First-principles data

Formula, Symmetry, Functional, Result
C4H3Cl2NS, "P21/c, #14", r2SCAN+rVV10, Bader volume averaged over C sites 9.2 Å³; Bader volume averaged over H sites 5.6 Å³; Bader volume averaged over N sites 16.6 Å³; Bader volume averaged over S sites 24.1 Å³; Bader volume averaged over Cl sites 29.6 Å³
Al5 Mn2 Zr1, "I4/mmm, #139", r2SCAN meta-GGA, Bader volume averaged over Zr sites 16.4 Å³; Bader volume averaged over Mn sites 16.6 Å³; Bader volume averaged over Al sites 14.6 Å³
Mo2 W1, "I4/mmm, #139", r2SCAN meta-GGA, Bader volume averaged over W sites 16.6 Å³; Bader volume averaged over Mo sites 15.3 Å³
C1 Hf1 Se1 Zr1, "P-3m1, #164", r2SCAN meta-GGA, Bader volume averaged over Hf sites 12.7 Å³; Bader volume averaged over Zr sites 13.1 Å³; Bader volume averaged over C sites 15.1 Å³; Bader volume averaged over Se sites 23.8 Å³
Al1 O4 Ta1, "I41md, #109", r2SCAN meta-GGA, Bader volume averaged over Al sites 3.3 Å³; Bader volume averaged over Ta sites 8.8 Å³; Bader volume averaged over O sites 12.4 Å³
Pt2 Si1 Yb1, "Pnma, #62", r2SCAN meta-GGA, Bader volume averaged over Yb sites 14.2 Å³; Bader volume averaged over Pt sites 21.6 Å³; Bader volume averaged over Si sites 11.5 Å³
Ca1 Ni2 Zn9, "I41/amd, #141", r2SCAN meta-GGA, Bader volume averaged over Ca sites 14.1 Å³; Bader volume averaged over Ni sites 14.2 Å³; Bader volume averaged over Zn sites 14.9 Å³
Mg4B6O12S, I-43m, r2SCAN meta-GGA, Bader volume averaged over Mg sites 5.2 Å³; Bader volume averaged over B sites 1.2 Å³; Bader volume averaged over O sites 13.5 Å³; Bader volume averaged over S sites 37.0 Å³
As4 Ni1 Pd3 Zr3, "Pm, #6", r2SCAN meta-GGA, Bader volume averaged over Zr sites 14.0 Å³; Bader volume averaged over Ni sites 13.7 Å³; Bader volume averaged over Pd sites 18.5 Å³; Bader volume averaged over As sites 21.1 Å³
La3Au8Al3, C2/m, r2SCAN meta-GGA, Bader volume averaged over La sites 21.1 Å³; Bader volume averaged over Au sites 26.2 Å³; Bader volume averaged over Al sites 8.1 Å³
Al4 Ca1 Sc1, "F-43m, #216", r2SCAN meta-GGA, Bader volume averaged over Ca sites 13.6 Å³; Bader volume averaged over Sc sites 13.9 Å³; Bader volume averaged over Al sites 22.3 Å³
Pt14 Ta1 V1, "P4/mmm, #123", r2SCAN meta-GGA, Bader volume averaged over Ta sites 11.2 Å³; Bader volume averaged over V sites 9.0 Å³; Bader volume averaged over Pt sites 16.0 Å³
Sr2Pd2Al3, C2/m, r2SCAN meta-GGA, Bader volume averaged over Sr sites 20.8 Å³; Bader volume averaged over Pd sites 32.6 Å³; Bader volume averaged over Al sites 17.1 Å³
Sb1 Se6 Y3, "Cmc21, #36", r2SCAN+rVV10, Bader volume averaged over Y sites 15.5 Å³; Bader volume averaged over Sb sites 25.3 Å³; Bader volume averaged over Se sites 32.7 Å³
Ba5 P1 Sb2, "C2/c, #15", r2SCAN+rVV10, Bader volume averaged over Ba sites 35.2 Å³; Bader volume averaged over Sb sites 60.0 Å³; Bader volume averaged over P sites 43.5 Å³
Cd1 Cs2 Se4 Si1, "Fddd, #70", r2SCAN+rVV10, Bader volume averaged over Cs sites 41.3 Å³; Bader volume averaged over Cd sites 21.5 Å³; Bader volume averaged over Si sites 8.4 Å³; Bader volume averaged over Se sites 40.9 Å³